{"formula": "Rb2Te2", "sg": "P-62m, no. 189", "xc": "r2SCAN+rVV10", "electron density of states mass [m_e]": 1.0, "effective density of conduction states at 300 K [per cm³]": 2.6e+19, "distance to the next conduction band [eV]": 0.05, "hole mass [m_e]": 1.5, "hole density of states mass [m_e]": 2.8, "effective density of valence states at 300 K [per cm³]": 1.2e+20}
{"formula": "K7O2I2Br", "sg": "I4/mmm, no. 139", "xc": "r2SCAN+rVV10", "energy of formation [eV per atom]": -1.53}